Calculated properties

AgCuNi5Ir [Immm] | MACE-MPA-0 (machine-learned potential) (remark: without LO-TO splitting) | maximum zone-center phonon frequency (no LO-TO splitting): 279 cm-1
Ni2PdHfSi4 [Pm] | r2SCAN meta-GGA | reflectivity R(λ = 589 nm): 52.89 % | RI at 589 nm: 3.118 | imaginary part of the refractive index at 589 nm: 3.085 | RI at 193 nm: 1.775 | imaginary part of the refractive index at 193 nm: 2.395
Zr3TiS4Se4 [P3m1], at 1 GPa | r2SCAN+D3(BJ) | lattice parameter a: 3.651 Å | lattice parameter c: 23.39 Å | ρ_calc: 4.708 g/cm^3 | mean nearest-neighbour distance: 2.587 Å | mean distance between the zirconium site and the 6 closest atoms: 2.625 Å
Al3Ru4Nb [Cmmm], -1.6% biaxial strain in the (100) plane | PBEsol+DMFT | maximum PM-phase persistent d-shell moment: 0.000 μ_B | largest unscreened (instantaneous) d-shell local moment: 1.664 μ_B | m*/m_band: 1.124
ordered Ga0.625Al0.375As [R3m] | r2SCAN meta-GGA | ρ_calc: 4.681 g/cm^3 | mean nearest-neighbour distance: 2.455 Å | lattice parameter a: 4.012 Å | lattice parameter c: 78.57 Å | mean distance between the arsenic site and the 4 closest atoms: 2.456 Å
Ti2Cu2WRu3 [P4mm] | HSE06 hybrid DFT | c33: 353.5 GPa | c44: 111.5 GPa | Poisson's ratio (Voigt–Reuss–Hill average): 0.284 | longitudinal sound speed in the polycrystalline material: 5.824 km s⁻¹ | S-wave velocity of the polycrystalline material: 3.199 km s⁻¹ | Debye temperature from elastic wave velocities: 441.5 K
Sc2Sr3BaO6 [C2] | GGA-PBEsol (remark: doubtful: the result may have an error that comes from the set-up or the analysis) | mean distance between the scandium site and the 6 closest atoms: 2.366 Å
Zr2ZnAl [P4/mmm] | SOGGA | incompressibility: 113 GPa